Computed values

crystal & space group & functional & DOS at E$_{F}$ [per eV per atom] \\
\hline
Nb$_{2}$Ni$_{2}$Rh & P4/mbm, no. 127 & r²SCAN & 0.41 \\